the reaction CH2CCH2* + O* → CH2CCH* + OH* on Ru(0001) by harmonic transition-state theory on optB88-vdW//rev-vdW-DF2 (remark: the same calculation in rev-vdW-DF2 missed its lab check on barriers) → log10 of the forward rate constant in s⁻¹ (200 °C, per site at unit coverages) -1.8, log10 of the forward rate constant in s⁻¹ (300 °C, per site at unit coverages) 0.8, log10 of the forward rate constant in s⁻¹ (400 °C, per site at unit coverages) 2.6, log10 of the backward rate constant in s⁻¹ (300 °C, per site at unit coverages) 3.0